formula; space group; functional; average volume per atom [Å3/atom]
WTi2SiC4; P3m1; r2SCAN+rVV10; 12.3